HSE06 predicts that wurtzite BeO (space group P6$_{3}$mc, hexagonal) (+3.6% shear strain between [11-20] and [1-100]) has a mean distance to the nearest neighbour of 1.631 Å, a shortest distance from O to its first shell of neighbours of 1.631 Å and a longest distance from O to its first shell of neighbours of 1.652 Å.